Simulation summary

single sulfur hop from O past Si(IV) to the S atom that replaces O in noncrystalline SiO2 (structural model E, site 31, 120° and 120° Si-O-Si linkages) | r2SCAN (CP2K, relaxed, arrangements: 3, test path: True) | energy barrier for the hop 1.27 eV
B hop via Si(0)-Si(I)-O (entry 66, Si-Si distance 2.44 Å, Si-O-Si angle 167°) in model B of the Si(001)-SiO2 interface with a total charge of +1 | HSE06 (VASP, on a learned potential's structure, mesh: 2) | energy barrier for the hop 1.00 eV
Si jump around site 12 (Si-O-Si bond angles of 133° and 130°) along O-Si⁴⁺-O in Si(111)/SiO2 interface model A | HSE06 (VASP, on relaxed structures, arrangements: 3, test path: True) | energy barrier for the hop 0.0200 eV
Cu hopping along O-Si⁴⁺-O in amorphous SiO2, model B (around 70: Si-O-Si 132° and 141°) with charge +1 | HSE06 (VASP, on relaxed structures, arrangements: 3, force limit: 0.04, mesh: 1, relaxer: hse06, test path: True) | energy barrier for the hop 3.03 eV
Se diffusion path Ge(on Si0)-Si2+-O (SiO2/Si(111) interface, model C, entry #45, Si-Si = 2.42 Å, Si-O-Si = 139 deg) | hybrid DFT (HSE06) | energy barrier for the hop 3.35 eV
antimony moving along the Si(II)–Si(III)–O path at the interface between (001) silicon and SiO2 (model B, entry 6, 2.32 Å Si–Si bond, 137° Si–O–Si angle) | HSE06 (VASP, on relaxed structures, arrangements: 3, force limit: 0.04) | energy barrier for the hop 0 eV
P migration along the Si⁰-Si³⁺-O pathway at the Si(110)/SiO2 interface (model C, entry 40, Si-Si bond length 2.34 Å, Si-O-Si bond angle 140°) | PET-MAD (a learned potential) | energy barrier for the hop 2.02 eV
O hopping along Si⁴⁺-O-Si⁴⁺ in amorphous SiO2, model A (across 2: Si-O-Si 123°) | hybrid DFT (HSE06) | energy barrier for the hop 1.06 eV
Si(0)-Si(+3)-O diffusion step of Ga at the (110)-oriented Si/SiO2 interface (structural model A, entry no. 34, 2.42 Å Si-Si bond, 143° Si-O-Si angle) | HSE06 (CP2K, on relaxed structures, force limit: 0.08, mesh: 1, spin orbit: False) | energy barrier for the hop 1.77 eV
N migration along Si¹⁺–Si¹⁺–O at the Si(111)/SiO2 interface (model B, entry 25, Si–Si distance 2.36 Å, Si–O–Si angle 134°) | r2SCAN (VASP, relaxed, arrangements: 3, test path: True) | energy barrier for the hop 5.51 eV
Si⁴⁺–N–Si⁴⁺ diffusion path of sulfur (nitrogen in place of oxygen) across site 1 (Si–O–Si bond angle 114°) in a-SiO2 structure B at an applied strain of -2.1% | r2SCAN (VASP, on a learned potential's structure) | energy barrier for the hop 0.62 eV
Si hopping along Al(for Si⁰)-Si¹⁺-O at a Si(110)/SiO2 interface, model E (entry 58: Si-Si 2.35 Å, Si-O-Si 147°) | hybrid DFT (HSE06) | energy barrier for the hop 1.76 eV
interfacial H hopping in Si(001)/SiO2 (model A, charge state +1, path Si⁰-Si¹⁺-O, entry 16: r(Si-Si) = 2.34 Å, θ(Si-O-Si) = 139°) | HSE06 (VASP, on relaxed structures, arrangements: 3, test path: True) | energy barrier for the hop 1.41 eV
Ge hopping along Si⁰-Ge(for Si³⁺)-O at a Si(001)/SiO2 interface, model A (entry 1: Si-Si 2.39 Å, Si-O-Si 118°) | HSE06 (CP2K, on relaxed structures) | energy barrier for the hop 0.9 eV
C migration along the NH–Si⁴⁺–NH path (each NH replacing O) at the Si(001)/SiO2 interface under -3.0% strain (model A, around site 4, Si–O–Si angles of 126° and 162°) | HSE06 (CP2K, on relaxed structures) | energy barrier for the hop 2.90 eV